hydroxylated α-cristobalite SiO2(101) with 4.9 single silanols per nm², reaction O-SiCl3* + NH3 → O-SiCl2(NH2)* + HCl (co-reactant's ligand exchange; following O-H* + SiCl4 → O-SiCl3* + HCl; the grafted Si is bonded to one O of the surface), 1.63 nm² cell; ωB97M-V//r2SCAN+rVV10 (remark: r2SCAN+rVV10 missed its lab check on barriers); ΔE‡ (from the adsorbed state) 0.52 eV; TS energy vs. separated reactants -0.15 eV; reverse barrier (from the adsorbed state) 0.52 eV; maximum uphill energy along the full pathway through desorption, from any state to any later one 0.72 eV
Si(100)-(2×1), with one H on each dimer atom, etch step (*Ge)2(*SiH)SiH + HCl(g) → (*Ge)2SiHCl + *SiH2 (HCl breaking the Si-Si dimer bond; Ge in place of two of the site's Si neighbours), 1.18 nm² cell; rev-vdW-DF2//r2SCAN+rVV10 (remark: r2SCAN+rVV10 missed its lab check on barriers); barrier height measured from the adsorbed state 1.20 eV; ETS relative to the separated reactants 1.06 eV; Eb,rev 1.98 eV; overall activation energy, taken as the largest climb from any state to a later one 1.20 eV
Cl-covered Si(001)-2×1, with one Ge atom just under the site, reaction GeH4(g) + Cl* → H* + GeH3Cl(g) (exchange with a surface group; the two bonds swap partners) at a surface Si atom, 2.36 nm² cell; rev-vdW-DF2//r2SCAN+rVV10 (remark: not checked against measurements); ΔE‡ (from the adsorbed state) 1.52 eV; TS energy vs. separated reactants 1.41 eV; backward barrier from the adsorbed products 1.13 eV; maximum uphill energy along the full pathway through desorption, from any state to any later one 1.52 eV
β-phase Si3N4(0001) with surface group densities of 6.0 nm⁻² (NH2) and 6.0 nm⁻² (NH), reaction N-H* + Si(nPr)(OMe)3 → N-Si(nPr)(OMe)2* + MeOH (first ligand exchange), 1.50 nm² cell; ωB97M-V//r2SCAN+rVV10 (remark: r2SCAN+rVV10 missed its lab check on barriers; a higher saddle may lie on the way); ΔE‡ (from the adsorbed state) 1.21 eV; TS energy vs. separated reactants 0.40 eV; backward barrier from the adsorbed products 0.97 eV; maximum uphill energy along the full pathway through desorption, from any state to any later one 1.21 eV